DFT results

We ran GGA-PBEsol on TaNbGe (I4mm) (remark: without LO-TO splitting) and found that its highest optical phonon frequency at Γ is 213 cm⁻¹.
When Al₂S₂Se (I4₁md) is calculated with r2SCAN+D4, the mean electronic dielectric constant ε∞ is 4.389, the direction-averaged n(0) is 2.095 and the birefringence Δn (ne − no) is -0.042.
We ran AM05 on Ti₄AlC₂Se (P-6m2) and found that its cell volume per atom is 13.3 Å³/atom.
When Ga6PAs4Sb (Pmm2) is calculated with PET-OMAD-S (machine-learned potential), the bulk modulus is 63 GPa.
When ordered Mg₀.₂Cd₀.₄Zn₀.₄S (Imm2) (biaxially strained by +0.5% in the (001) plane) is calculated with HSE, the longest Cd bond length in the first coordination shell is 2.534 Å and the strain perpendicular to the (001) plane is -0.652 %.
When AuAgCl₆ (R-3) ((0001)-plane biaxial strain: -1.5%, cell clamped out of plane) is calculated with GGA-PBEsol, the strain energy Es is 1.513 meV/atom and the average in-plane stress (σxx + σyy)/2 (tensile > 0) is -0.528 GPa.
We ran AM05 on beta-Ge₃N₄ and found that its theoretical VBM–CBM gap is 2.23 eV.
When InGa₂BP₄ (R3m) (biaxially strained by +0.5% in the (0001) plane) is calculated with GGA-PBEsol, the strain energy Es is 0.525 meV/atom and the average in-plane stress (σxx + σyy)/2 (tensile > 0) is 0.872 GPa.
When ScHf2Cu3 (P4/mmm) is calculated with GGA-PBEsol, the elastic stiffness c33 is 157.4 GPa, the elastic stiffness c44 is 49.63 GPa, the free-carrier plasma energy averaged over all directions is 4.296 eV, the ħω_p,ab is 4.447 eV, the unscreened plasma frequency along c is 3.977 eV and the orientationally averaged ρλ figure of merit is 8.858 10⁻¹⁶ Ω m².
When CaHfGa (P4/nmm) is calculated with GGA-PBEsol, the resistivity ρ at 300 K is 50.5 μΩ-cm.
When RhPdZnGe (P4mm) is calculated with PET-OMat-S (machine-learned potential), the elastic stiffness c11 is 141.2 GPa, the elastic stiffness c12 is 148.7 GPa, the elastic stiffness c13 is 144.7 GPa, the elastic stiffness c33 is 139.9 GPa and the elastic stiffness c44 is 29.05 GPa.
We ran BEEF-vdW on IrRhIn₂ (Fm-3m) and found that its lowest q = 0 optical phonon frequency ν_opt (minus sign if imaginary) is 105.4 cm⁻¹.